Calculated properties

A nanosheet of PbSnSeS₂ was studied in SCAN (remark: doubtful: it includes the strain energy of another functional's geometry), where its enthalpy of mixing from the two-dimensional end members PbSnSe₃ and PbSnS₃ of the same structure type equals 7.388 meV per atom.